r²SCAN predicts that Al4Co5P2 (space group P-3m1, #164) has a density of 5.94 g/cm^3, an energy above the lowest-energy combination of other phases of 135 meV atom⁻¹, a cohesive energy per atom of 4.49 eV/atom and a N(EF) of 0.28 per eV per atom. r²SCAN predicts that the AlOs3Sc2(10-12) surface (space group P6_3/mmc, #194) has an electron work function of 3.9 eV. r²SCAN predicts that La2Os3Rh (space group P63/mmc) has a density of 13.68 g/cm^3, an energy above the lowest-energy combination of other phases of 89 meV atom⁻¹, a cohesive energy per atom of 6.48 eV/atom and a N(EF) of 0.68 per eV per atom. r²SCAN predicts that the neutral O vacancy (VO) in Cr4La7O24Ru4Sr (space group P1, #1) has a total magnetic moment difference (cell with one vacancy minus perfect cell) of 0.00 Bohr magnetons. r²SCAN gives the In14N16W(120) surface (space group Pmn2_1, #31) a specific surface energy of 1.3 J/m². r²SCAN predicts that Hf5Ir2Cu3AlSn4 (space group Imm2) has a net magnetization of 0.0 μB/atom. GGA-PBEsol predicts that CeO4Th (space group P4/mmm, #123) has a bulk modulus B0 of 196 GPa. GGA-PBEsol gives CsSc3Te4 (space group P-3m1, #164) a cell volume per atom of 30 Å³ per atom. r2SCAN+rVV10 predicts that Cs2Ca6Au2PbSb3 (space group P4mm) has a cell volume per atom of 33 Å³ per atom. r²SCAN gives Co15W4 (space group P6_3/m, #176) a cell volume per atom of 11 Å³ per atom. r²SCAN gives FePt8 (space group I4/mmm) a net magnetization of 0.7 μB/atom. r2SCAN+rVV10 predicts that the Cd4F12Mg4O3(0001) surface (space group R3m, #160) (another cut) (remark: perhaps lowered by a distortion) has a specific surface energy of 0.9 J/m². r2SCAN+rVV10 predicts that Cu2AuTaTe4 (space group P-42m) has a density of 7.81 g/cm^3, an energy above the lowest-energy combination of other phases of -5 meV atom⁻¹ and a cohesive energy per atom of 4.07 eV/atom. r²SCAN predicts that C8ErMo15 (space group Cm, #8) has a cell volume per atom of 13 Å³ per atom. r2SCAN+rVV10 gives Al2O6Te (space group P4_2/mnm, #136) a ΔEf of -2.5 eV/atom. r²SCAN gives Nb2MnFeRuSi (space group P21/m) a bulk modulus B0 of 207 GPa. r²SCAN predicts that Cu3Pt3Ru4Ir2O24 (space group Cmmm) has a density of 8.59 g/cm^3, an energy above the lowest-energy combination of other phases of 10 meV atom⁻¹, a cohesive energy per atom of 4.64 eV/atom and a N(EF) of 0.42 per eV per atom. r²SCAN predicts that the CsO3Ta(100) surface (space group Pbcm, #57) has a specific surface energy of 0.3 J/m². r²SCAN gives the neutral Zn vacancy (VZn) in As4BeSi2Zn (space group P222_1, #17) (Zn-rich) a formation energy E_f of 2.5 eV. r2SCAN+rVV10 gives Al2Se4Ti (space group P-3m1, #164) a shear elastic modulus of 19 GPa and an E of 48 GPa. optB86b-vdW gives BiSbTe3 (space group P2/m, #10) a density of 7.03 g/cm^3 and an energy above the lowest-energy combination of other phases of 0 meV atom⁻¹. HSE predicts that Au2F8Sr (space group I-4, #82) has a calculated energy gap of 4.7 eV. r²SCAN gives Bi2O8Sb2Si (space group Pcca, #54) a density of 6.79 g/cm^3, an energy above the lowest-energy combination of other phases of 56 meV atom⁻¹ and a cohesive energy per atom of 4.57 eV/atom. HSE gives ordered In1.5Al0.5O3 (space group R-3, #148) a calculated smallest direct band-gap energy Eg,dir of 3.49 eV and a calculated Eg^SOC of 3.34 eV.